gas-phase reaction Mo(OtBu)6 + NH3 → Mo(NH2)(OtBu)5 + tBuOH by transition-state theory on PBE0-D3(BJ) (remark: not checked against measurements; the barrier from the reactants' complex may be much higher) -> log10(k′/s⁻¹), with k′ the pseudo-first-order rate constant at 100 Pa co-reactant and 200 °C -20.9, log10(k′/s⁻¹), with k′ the pseudo-first-order rate constant at 100 Pa co-reactant and 300 °C -17.1, log10(k′/s⁻¹), with k′ the pseudo-first-order rate constant at 100 Pa co-reactant and 400 °C -14.4
amorphous indium tin zinc oxide (In:Sn:Zn = 3:1:2 in atomic ratio) with interstitial hydrogen, structure 1, 145 atoms per cell, EF = EC, μ = ½E(H2) by HISS (remark: a learned potential made the glass; not checked against measurements) -> minimum formation energy among the sites for charge +1 -0.83 eV, most-stable-site formation energy (charge -1, only hydridic H counted at -1) 0.69 eV
HBr adsorbed on AlN(0001), with NH2 on three in four of the top Al atoms and NH3 on the rest, coverage 1.00 per nm², intact by HSE06-D3//r2SCAN+rVV10 (remark: not checked against measurements; the slab has an unscreened polarization field; at best metastable, as a reacted form is lower in r2SCAN+rVV10) -> E_ads (negative for stable adsorption) -0.24 eV
amorphous InGaZnO4 cooled from the melt at 3 K/ps, O atom (bonded to 1 In and 2 Ga; to 1 In, 2 Ga and 1 Zn without the defect; 2.57 Å from the defect) at an O vacancy holding one H (charge -1; as H on metal; the missing O was bonded to 2 Ga and 2 Zn; nearest metals Zn at 1.3 Å, Zn at 1.6 Å, Ga at 2.3 Å, In at 2.8 Å and Ga at 3.2 Å) by LAK on r2SCAN geometries (remark: such values missed their lab check; a learned potential made the glass; it may ionize in a larger cell; metals trap two of the electrons, and in HSE06 such forms are almost never as stable as charge +1; the sign means little, as η is near 1) -> ¹⁷O quadrupolar coupling constant C_Q -3.82 MHz
gas-phase silylation reaction SiBr4 + SiH4 → SiH3SiBr3 + HBr by PBE0-D3(BJ)//ωB97X-D3(BJ) (remark: not checked against measurements) -> ΔrH(298 K) 63.8 kJ mol⁻¹
4H-SiC [P63mc], W on Si's site, 4H polytype, charge -1, spin 3/2, on the hexagonal site of Si, about C3v symmetry, nucleus: Si with 4 C at 1.85 to 1.90 Å, 3.11 Å from the atom with the most spin, mean of 6 alike by PBEsol on HSE06 geometries (remark: a mean over unlike nuclei or directions) -> site spin magnetisation (Voronoi-cell integration) 0.041 electrons
polar Pca2₁ phase of Hf0.25Zr0.75O2 with 6.25 cat.% Sc and compensating vacancies on 1.56% of O sites, unstressed, one Zr23Hf7Sc2O63 special quasi-random structure, single-domain, long axis labelled 1, positive 3 along the polarization relative to the fluorite parent phase by DFT (PBEsol) (remark: not checked against measurements) -> e33 piezoelectric coefficient -1.31 C/m2, e31 piezoelectric coefficient -1.30 C/m2, e32 piezoelectric coefficient -1.55 C/m2, e15 piezoelectric coefficient -0.21 C/m2, e24 piezoelectric coefficient 0.72 C/m2
gas-phase Ir(CO)3⁺ production via e⁻ + Ir(SiH3)(CO)3 → Ir(CO)3⁺ + SiH3 + 2e⁻ by PBE0-D3(BJ)//ωB97X-D3(BJ) (remark: not checked against measurements) -> Eth (thermochemical, 0 K) 10.85 eV
polar Pca2₁ phase of Hf0.5Zr0.5O2 with 6.25 cat.% Y and compensating vacancies on 1.56% of O sites, biaxially strained (0%) (001) film, one Hf15Zr15Y2O63 special quasi-random supercell, monodomain state, direction 1 the long axis and direction 3 the polar axis, with P measured from fluorite by r2SCAN+rVV10 (remark: not checked against measurements) -> stiffness matrix element C44 87 GPa, stiffness matrix element C55 83 GPa, stiffness matrix element C66 118 GPa
non-crystalline In-Zn oxide of metal composition In:Zn = 1:3, Zn atom (bonded to 4 O; 2.70 Å from the defect) at interstitial H (charge -1; as a hydroxyl; nearest metals In at 2.3 Å, Zn at 2.4 Å, Zn at 2.6 Å, In at 2.7 Å and Zn at 2.7 Å) by LAK on r2SCAN geometries (remark: such values missed their lab check; a learned potential made the glass; it may ionize in a larger cell; metals trap two of the electrons, and in HSE06 such forms are almost never as stable as charge +1) -> ⁶⁷Zn quadrupole coupling constant (C_Q) 26.2 MHz
an isolated pair of neutral F and Tl atoms, lowest electronic state found, head-on collision, by centre-of-mass energy by scalar-relativistic Hartree-Fock (remark: not checked against measurements; lacks spin-orbit coupling, which matters here) -> minimum approach distance at an energy of 1 eV 1.605 Å, minimum approach distance at an energy of 3 eV 1.541 Å, minimum approach distance at an energy of 10 eV 1.407 Å, minimum approach distance at an energy of 30 eV 1.225 Å, minimum approach distance at an energy of 100 eV 0.973 Å
cyclo[CCHCHCHCH] adsorbate on the Si-terminated (112) facet of tetragonal MoSi2 by rev-vdW-DF2 (remark: this method missed its lab check) -> ΔEf [CH4(g)/H2(g) reference] 5.39 eV
m-HfO2(010) with TiN(001) top and bottom electrodes and 3.7 additional O atoms per nm², O atom (bonded to 1 Mg at 1.96 Å and 2 Hf at 1.96 to 2.06 Å; bonded to the added Mg; 4.2 Å into the monoclinic HfO2(010) from the electrode's outer plane) at Mg on Hf's site (3.2 Å into the monoclinic HfO2(010) from the electrode's outer plane) in a stack by r2SCAN ΔSCF (remark: atoms' shifts narrowly missed their lab check; one small model of the interface; the oxide's binding energies are probably too high) -> O 1s binding energy relative to the Fermi level, calibrated to one measured line 530.09 eV
non-crystalline In-Zn oxide of metal composition In:Zn = 2:1, O atom (neighbours Zn at 2.00 Å (which has 4 O), Zn at 2.01 Å (4 O), In at 2.15 Å (6 O), Zn at 2.20 Å (5 O)), undefected host, quenched structure no. 2 by LAK ΔSCF on r2SCAN geometries (remark: not checked against measurements; a learned potential made the glass) -> ΔBE(O 1s) relative to the O mean in the defect-free film -0.05 eV
gas-phase EI fragmentation NSi2H6 + e⁻ → [SiH3N]⁺ (rearrangement ion) + SiH3 + 2e⁻, parent molecule: disilylaminyl radical by ωB97M-V//ωB97X-D3(BJ) (remark: not checked against measurements) -> Eth (thermochemical, 0 K) 11.04 eV
gaseous TiCpF, name: (cyclopentadienyl)fluorotitanium by binary-encounter-Bethe (BEB) theory on Hartree-Fock orbitals with an ωB97M-V threshold (remark: not checked against measurements; Hartree-Fock's electronic state may differ from DFT's) -> total ionisation cross section σ_ion for 8 eV electrons 0.141 Å², total ionisation cross section σ_ion for 10 eV electrons 0.507 Å², total ionisation cross section σ_ion for 12 eV electrons 1.33 Å², total ionisation cross section σ_ion for 15 eV electrons 2.49 Å², total ionisation cross section σ_ion for 20 eV electrons 5.31 Å², total ionisation cross section σ_ion for 30 eV electrons 9.71 Å²